Calculated properties

We ran Stillinger-Weber (force field) on Cd<sub>3</sub>Hg<sub>3</sub>Se<sub>5</sub>Te (P3m1, no. 156) (remark: without LO-TO splitting) and found that its maximum zone-center phonon frequency (no LO-TO splitting) is 251 cm^-1. When Ca<sub>4</sub>Ga<sub>6</sub>O<sub>12</sub>S (I-43m, no. 217) is calculated with SevenNet-l3i5+D3(BJ) (machine-learned potential), the V/N is 17.2 Å3/atom. We ran PBEsol+SOC on NiAgGa<sub>4</sub> (P4/mmm, no. 123) (-3% [001] uniaxial strain) and found that its DOS near E<sub>F</sub> (about ±0.2 eV) is 0.334 states/eV per atom. We ran PBEsol on RbSiO (I4/mmm, no. 139) and found that its theoretical band gap E<sub>g</sub> is 0.00 eV. We ran r2SCAN on YTaO<sub>4</sub> (Cmc2<sub>1</sub>, no. 36) (-3% [001] uniaxial strain) and found that its m<sub>h</sub>* (harmonic average over directions) is 1.933 m_0, its ΔE vs. the undeformed cell is 8.212 meV atom⁻¹ and its uniaxial stress σ (positive in tension) is -6.414 GPa. We ran r2SCAN on Nb<sub>4</sub>O<sub>5</sub> (I4/m, no. 87) and found that its formation enthalpy is -2.16 eV atom⁻¹. We ran PBEsol on ordered Ta<sub>0.5</sub>Nb<sub>0.5</sub>W (Fm-3m, no. 225) and found that its compression modulus is 259 GPa. We ran PBEsol on ZrCr<sub>6</sub>Ge<sub>6</sub> (P6/mmm, no. 191) (-2.25% [0001] uniaxial strain) and found that its V/N is 13.4 Å3/atom. When chalcopyrite AgAlSe<sub>2</sub> (+0.8% [110] uniaxial strain) is calculated with r2SCAN, the median photon energy of the optical transitions is 5.844 eV, the ΔE vs. the undeformed cell is 0.251 meV atom⁻¹ and the uniaxial stress σ (positive in tension) is 0.420 GPa. When PbCuAsS<sub>4</sub> (I-4, no. 82) (I-4 chemical order, 100% hetero-pairs) is calculated with r2SCAN, the V/N is 25.2 Å3/atom. When Hf<sub>3</sub>TiRh<sub>4</sub>Si<sub>4</sub> (Pm, no. 6) is calculated with r2SCAN, the DOS near E<sub>F</sub> (about ±0.4 eV) is 0.611 states/eV per atom. When BaLaFeNbO6 (I-4) is calculated with WC, the V/N is 12.9 Å3/atom.